Calculated properties

A defect pair of a sulfur dopant on an oxygen site and a carbon dopant on an oxygen site in baddeleyite-type HfO2 (charge +1, spin 1/2, on the O site with 3 Hf at a mean 2.08 Å and the O site with 3 Hf at a mean 2.08 Å, about C1 symmetry, nucleus: Hf with 6 O at 2.03 to 2.27 Å, 1 C at 2.25 Å and 1 S at 3.22 Å, 2.25 Å from the atom with the most spin) was studied in HSE (remark: the isotropic part lacks core polarization), where its ¹⁷⁷Hf A-tensor eigenvalue of smallest magnitude equals 14.3 MHz, its ¹⁷⁷Hf A-tensor eigenvalue of intermediate magnitude equals 15.5 MHz and its ¹⁷⁷Hf A-tensor eigenvalue of largest magnitude equals 24.3 MHz.
A defect pair of a nitrogen dopant on an oxygen site and a carbon dopant on an oxygen site in ordered Hf0.5Zr0.5O2 in Pc (polar orthorhombic phase, Hf and Zr in alternate (001) planes, charge 0, spin 1/2, on the O site with 2 Hf and 2 Zr at a mean 2.19 Å and the O site with 2 Hf and 2 Zr at a mean 2.19 Å, about C1 symmetry, nucleus: Hf with 6 O at 2.02 to 2.26 Å and 1 N at 2.56 Å, 3.6 Å from the atom with the most spin) was studied in HSE (remark: the isotropic part lacks core polarization), where its ¹⁷⁷Hf A-tensor eigenvalue of smallest magnitude equals 26.2 MHz, its ¹⁷⁷Hf A-tensor eigenvalue of intermediate magnitude equals 26.6 MHz and its ¹⁷⁷Hf A-tensor eigenvalue of largest magnitude equals 34.6 MHz.
Within HSE, a defect pair of a niobium dopant on a zirconium site and a hafnium dopant on a zirconium site in monoclinic ZrO2 in P21/c (charge -1, spin 1, about C1 symmetry, nucleus: Hf with 7 O at 2.06 to 2.25 Å, part of the defect, 4.06 Å from the atom with the most spin) (remark: hardly checked against measurements for such a metal; the isotropic part lacks core polarization) is found to have a ¹⁷⁷Hf A-tensor eigenvalue of smallest magnitude of 2.18 MHz, a ¹⁷⁷Hf A-tensor eigenvalue of intermediate magnitude of 2.21 MHz and a ¹⁷⁷Hf A-tensor eigenvalue of largest magnitude of 2.99 MHz.
Within HSE, a zinc dopant on a hafnium site in hafnon (HfSiO4) (charge -1, spin 1/2, about Cs symmetry, nucleus: Hf with 8 O at 2.08 to 2.30 Å, 2.16 Å from the atom with the most spin) (remark: this charge is never the stable one; the isotropic part lacks core polarization) is found to have a ¹⁷⁷Hf A-tensor eigenvalue of smallest magnitude of -14.5 MHz, a ¹⁷⁷Hf A-tensor eigenvalue of intermediate magnitude of -14.8 MHz and a ¹⁷⁷Hf A-tensor eigenvalue of largest magnitude of -15.8 MHz.
Within HSE, a defect pair of the copper interstitial and a hafnium dopant on a silicon site in α-quartz SiO2 (charge 0, spin 1/2, about C1 symmetry, nucleus: Hf with 4 O at 1.93 to 1.98 Å and 1 Cu at 2.61 Å, part of the defect, 2.61 Å from the atom with the most spin) (remark: hardly checked against measurements for such a metal; this charge is never the stable one; the isotropic part lacks core polarization) is found to have a ¹⁷⁷Hf A-tensor eigenvalue of smallest magnitude of 246 MHz, a ¹⁷⁷Hf A-tensor eigenvalue of intermediate magnitude of 251 MHz and a ¹⁷⁷Hf A-tensor eigenvalue of largest magnitude of 280 MHz.
A defect pair of a zinc dopant on an aluminum site and a hafnium dopant on an aluminum site in alpha-Al2O3 (charge +1, spin 1/2, about C1 symmetry, nucleus: Hf with 6 O at 1.99 to 2.09 Å, part of the defect, 3.98 Å from the atom with the most spin) was studied in HSE (remark: HSE06, which gave the structure, may spread the hole too far; the isotropic part lacks core polarization), where its ¹⁷⁷Hf A-tensor eigenvalue of smallest magnitude equals -3.41 MHz, its ¹⁷⁷Hf A-tensor eigenvalue of intermediate magnitude equals -3.69 MHz and its ¹⁷⁷Hf A-tensor eigenvalue of largest magnitude equals -3.87 MHz.